Compound  Space group  Functional  Result
AgAl3O5  Cm  r2SCAN meta-GGA  crystallographic density D$_x$ 4.93 g/cm³; signed distance to the hull of all other phases (positive above) 47 meV per atom; atomization energy per atom 5.85 eV per atom
rhombohedral Ir4Bi3CeO14(20-25) slab  R-3m  r2SCAN meta-GGA  specific surface energy 1.20 J/m²
TiFeIrSi(211) surface  F$\bar{4}$3m, No. 216  r2SCAN meta-GGA  specific surface energy 2.30 J/m²
trimagnesium dinitride  P6$_3$/mmc, No. 194  r2SCAN meta-GGA  mean atomic volume 12.5 Å3/atom
AlSi$_2$Bi  Pmm2, No. 25  r2SCAN+rVV10  mean atomic volume 21.9 Å3/atom
Ru$_2$Cu$_4$Si  R$\bar{3}$m, No. 166  r2SCAN meta-GGA  mean atomic volume 12.5 Å3/atom
Mg$_4$Ni$_2$GeO$_8$  I4/mmm, No. 139  r2SCAN meta-GGA  modulus of elasticity in shear 109.5 GPa; Young's modulus E 269 GPa
LuFeSi  Pnma, No. 62  r2SCAN meta-GGA  heat of formation -0.55 eV per atom